First-principles data

Cs12Ag6Bi5ICl36(10-1) slab in C2/m, No. 12
functional: DFT-r2SCAN
ionization potential: 5.01 eV

Lu6Nb3C8 in P1, No. 1
functional: DFT-r2SCAN
bulk modulus: 135 GPa